Calculated properties

[PBE] ScSbSeSTe, sheet (remark: doubtful): mean electron effective mass = 0.38 electron masses
[PBE] SnGaAlO₅ [P2/m]: mean electron effective mass = 0.28 electron masses
[LAK] TiZrSrBaO₆ [Pmm2], under uniaxial strain of -0.8% in the [001] direction: mean electron effective mass = 0.74 electron masses
[PBEsol] CaCl2-type CaBr₂, under uniaxial strain of -0.5% in the [010] direction: mean electron effective mass = 0.78 electron masses